Calculated properties

H/Si(001)-(2×1), reaction Si3H8(g) + H* → Si2H5* + SiH4(g) (exchange with a surface group; the molecule's Si atom gives one of its own H atoms to the leaving group, and takes the surface's) at a surface Si atom, 2.36 nm² surface cell
functional: transition-state theory on r2SCAN+rVV10
remark: not checked against measurements
log rate (base 10, s⁻¹ per free site) with the gas at 1 Torr as the initial state, at 400 °C: -8.8
log rate (base 10, s⁻¹ per free site) with the gas at 1 Torr as the initial state, at 600 °C: -6.5
log rate (base 10, s⁻¹ per free site) with the gas at 1 Torr as the initial state, at 800 °C: -5.0
log rate (base 10, s⁻¹ per free site) with the gas at 1 Torr as the initial state, at 1000 °C: -3.9
log10 k_ads→TS (k in s⁻¹) at 400 °C: 0.2
log10 k_ads→TS (k in s⁻¹) at 600 °C: 3.1